| Formula | Case | Functional | Remark | Result |
|---|---|---|---|---|
| aqueous-phase Si–N bond breaking by H2SO4 in silicon nitride modeled by the Si(OH)3-NH2 cluster | 3 additional explicit water molecules, 1 M preassociated etchant, associative pathway | LC-ωPBE-D3(BJ)/SMD//B3LYP-D4 | this method missed its lab check; ωB97M-V's Si-N barriers are far below those from measured etch rates | activation free energy at 25 °C (largest rise from the reactants or any earlier minimum) 33.3 kJ/mol; per-bond log10 TST rate (rate in s⁻¹) for 1 M preassociated etchant at T = 25 °C 7.0 |
| third transition state in the aqueous cleavage of the Si-O bond of Si(NHSiH3)2(OH)-OSiH3 (a cluster model of silicon oxynitride) by H3PO4 | 3 further explicit waters, etchant at 1 mol/L, associative path; at this point: Si-O forms | ωB97M-V/SMD//B3LYP-D4 | - | Wiberg bond index (WBI) for the Si-O bond to the departing group 0.67; partial charge on the central Si from IAO population analysis 1.80 e; leaving O atom charge (IAO) -1.02 e; bond order (Wiberg) of the nascent Si–O bond 0.06 |
| fluorine-terminated m-ZrO2(-111) with a F surface density of 18.0 nm⁻² | reaction Zr* + 4 F* + 4 HCl(g) → Zr vacancy + ZrCl4(g) + 4 HF(g) at a top Zr atom (originally bonded to already come out onto the surface, 6.4 Å from its site, and has 6 F), on a reconstructed surface, cell area 1.33 nm² | rev-vdW-DF2//r2SCAN+rVV10 | r2SCAN+rVV10 missed its lab check on which materials etch; the surface has many rebuilt forms, and lower ones may exist; the surface is metastable, as it has a lower form | net reaction energy per atom removed 2.90 eV |
| rupture of the Si–N linkage upon H2F3⁻ attack on Si(OH)3–NH2 (a molecular model of silicon nitride) in aqueous media | 1 M etchant, 3 more waters treated explicitly, associative channel | LC-ωPBE-D3(BJ)/SMD//B3LYP-D4 | this method missed its lab check; the change with temperature is unreliable; ωB97M-V's Si-N barriers are far below those from measured etch rates | log10(k_Eyring/s⁻¹) per bond at 80 °C with 1 mol/L etchant 8.1 |
| a-TiO2 slab with 4.1 surface OH per nm² | reaction Ru(tmm)(CO)3 → Ru(tmm)(CO)2* + CO (Ru(tmm)(CO)3 = tricarbonyl(trimethylenemethane)ruthenium) at a full inhibitor layer of ethanol (bound by EtOH + OH* → C2H5O* + H2O; 4.1 per nm²), simulation cell cross-section 1.46 nm² | r2SCAN+rVV10 | one patch of a glass that a learned potential made | TS bond length of the reacting Ru–O pair 2.66 Å; TS bond length of the reacting Ru–C pair 2.98 Å |
| paolovite (Pd2Sn) | r2SCAN cell and atomic positions, with c > a > b | LAK | - | G/A (ballistic) across (001) 0.464 ×10¹⁵ S/m²; G/A (ballistic) across (100) 0.547 ×10¹⁵ S/m²; G/A (ballistic) across (010) 0.584 ×10¹⁵ S/m²; G/A (ballistic) across (110) 0.580 ×10¹⁵ S/m²; G/A (ballistic) across (101) 0.505 ×10¹⁵ S/m²; G/A (ballistic) across (011) 0.557 ×10¹⁵ S/m² |
| OH-terminated SiO2(101) (α-cristobalite, single silanols, 4.9 OH nm⁻²) | etch step (*O)SiF3 + PF5(g) → *OPF4 + SiF4(g) (PF5 breaking the last Si-O back bond; once the site has reacted with 2 HF), supercell cross-section 1.63 nm² | r2SCAN+rVV10 | not checked against measurements | E_ads = E(surface + reactant) − E(surface) − E(reactant) -0.38 eV; ΔE (separated reactants → separated products) -0.17 eV; ΔE (separated reactants → adsorbed products) -0.46 eV; desorption energy of the gas-phase product 0.29 eV |
| initially bare Ru(0001), after adsorbing 11.9 Br per nm² | reaction HBr(g) → Br(surface) + 1/2 H2(g), 0.76 nm² cell | rev-vdW-DF2//r2SCAN+rVV10 | r2SCAN+rVV10 missed its lab check; a rebuilt layer, which a real surface needn't reach | average reaction energy from zero to this coverage -0.95 eV |
| methyl-terminated OSG (SiCOH) with Me/Si ≈ 0.33 (Si30C10O55H30 cell) | one CO2 molecule | r2SCAN on r2SCAN+rVV10 geometries | not checked against measurements; the glass is a bond-switching model; in some cells one of the path's saddles is unconfirmed, so the barrier may be too low | median percolation barrier for permeation through 5 glass cells, each measured from the free gas 0.54 eV; 5-cell median of the bottleneck energy on the easiest diffusion path through the glass, relative to the most stable site 0.70 eV |
| Cu substituting for Al at the metastable form of the coincidence interface of Al-terminated θ-CuAl2(001) with N-terminated WC-type TaN(0001) | one antisite atom per 1.08 nm², matched at 3:15 surface cells, rotated by 15°, TaN strained by 0.1% and -3.7% | r2SCAN | this method missed its lab check; an idealized interface, with no sites tried inside the TaN; the clean interface may be only metastable; a lower structure may exist; the fracture surfaces are metastable; a lower, rearranged form isn't counted; the conductor would break within itself first | Rice–Wang ΔW_sep per antisite atom, antisite on the CuAl2 fracture surface (negative = embrittling) 0.12 eV; change in the work of separation per unit area for an antisite atom on the CuAl2 fracture surface 0.02 J/m^2 |
| gas-to-solid reaction forming one TaSi2(s) from TaI5(g) and 13/4 SiH4(g), with 5/4 SiI4(g) and 13/2 H2(g) as by-products | - | ωB97M(2) with measured sublimation enthalpies and rev-vdW-DF2's formation energy of the solid | the same calculation in ωB97M-V missed its lab check | ΔrH(298 K) -1.69 eV |
| tetragonal P42/nmc HfO2 co-doped with Ta on 12.5% of cation sites and N on 6.25% of anion sites | zero pressure, one Hf28Ta4O60N4 SQS | LDA | not checked against measurements; the tetragonal cell is distorted, and is tetragonal only on average | shortest lattice parameter of the pseudocubic cell 4.997 Å; second-longest pseudocubic lattice parameter 5.033 Å; max(apc, bpc, cpc) 5.119 Å |
| reaction 13/3 TiSi2(s) + Ti(N(CH3)2)3Cp(g) → 26/3 SiC(s) + 7/3 TiC(s) + 3 TiN(s) + 23/2 H2(g) | - | rev-vdW-DF2 | this method missed its lab check, putting depositions too far uphill | ΔE_elec of reaction -9.27 eV; reaction free energy at 200 °C with each gas at 1 bar -16.82 eV; reaction free energy at 300 °C with each gas at 1 bar -17.86 eV; reaction free energy at 400 °C with each gas at 1 bar -18.92 eV |
| amorphous Ga-Zn oxide (Ga:Zn = 1:2) | O atom (bonded to 1 Ga and 3 Zn; 3.40 Å from the defect) at interstitial H (charge -1; as a hydroxyl; nearest metals Zn at 2.3 Å, Zn at 2.4 Å, Ga at 2.6 Å, Ga at 2.6 Å and Ga at 2.9 Å) | r2SCAN | not checked against measurements; a learned potential made the glass; metals trap two of the electrons, and in HSE06 such forms are almost never as stable as charge +1; without the cell's charged background, about 0.2 eV higher per unit of positive charge; with the core hole its sign may differ | O 1s binding energy shift without final-state effects, relative to the O average in the defect-free film 0.47 eV; initial-state contribution to the O 1s binding energy shift, referenced to the same atom with no defect present 0.22 eV |
| the reaction AlH3Cl* → AlH2Cl* + H* on Al/Rh-terminated RhAl(110) | - | rev-vdW-DF2 | - | d(Al–H) at the transition state for the bond being cleaved 2.58 Å; abs(ν_imag) at the TS, rigid slab 328 1/cm; Q_ads^TS (Bader, net) -0.02 e; ZPE(TS) − ZPE(reactant state) -0.05 eV |
| a-HfO2 slab with 6.7 surface OH per nm² | reaction [C5H13O2Si]* + Hf(MeCp)2Me(OMe) → Me* + [C5H13O2Si]Hf(MeCp)2(OMe)* (Hf(MeCp)2Me(OMe) = methoxo(methyl)bis(methylcyclopentadienyl)hafnium) at a full inhibitor layer of trimethoxy(propyl)silane (bound by Si(nPr)(OMe)3 + H* → SiC5H13O2* + CH4O; 2.5 per nm²), simulation cell cross-section 1.19 nm² | HSE06-D3(BJ)//r2SCAN+rVV10 | not checked against measurements; from a constrained structure, not a true saddle; one patch of a glass that a learned potential made | ΔETS (vs. separated reactants) 2.58 eV; Ea from the adsorbed state 3.42 eV |